First-principles data

Formula	Space group	Method	Remark	Result	experiment
rutile MnF₂	-	revPBE	the highest polar mode's	TO phonon at Γ 296 cm⁻¹	-
SbSeI	Pnma	DFT (PBE)	the highest polar mode's	TO phonon at Γ 211 cm⁻¹	-
Na2Ti3O7	P21/m	hybrid DFT (HSE06)	the highest polar mode's	TO phonon at Γ 934 cm⁻¹	-
β-MnS	F4̄3m	PBE+D3	D3 may have made this false	TO phonon at Γ 310 cm⁻¹	-
rock salt TiN	-	optB88-vdW	-	TO phonon at Γ 515 cm⁻¹	-
CaWO₄ (calcium tungsten oxide)	I4₁/a	PBE0	the highest polar mode's	TO phonon at Γ 806 cm⁻¹	-
perovskite KTaO₃	-	hybrid DFT (HSE06)	the highest polar mode's	TO phonon at Γ 528 cm⁻¹	-
fluorite ZrO₂	-	optB88-vdW	-	TO phonon at Γ 238 cm⁻¹	zone-centre TO phonon 354 cm⁻¹ (fluorite)
FeSb2O4	P42/mbc	PBE+D3	D3 may have made this false; the highest polar mode's	TO phonon at Γ 662 cm⁻¹	-
rutile SnO2	P42/mnm	BLYP	the highest polar mode's	TO phonon at Γ 523 cm⁻¹	-
corundum-type Mg₄Ta₂O₉	-	r2SCANh	the highest polar mode's	TO phonon at Γ 778 cm⁻¹	-
diamond cubic Si	-	revPBE	-	TO phonon at Γ 500 cm⁻¹; LO phonon at Γ 500 cm⁻¹	zone-centre TO phonon 520 cm⁻¹ (bulk, zero pressure, Raman), zone-centre LO phonon 15.5 THz, or 517 cm⁻¹ (degenerate LO and TO at zone centre)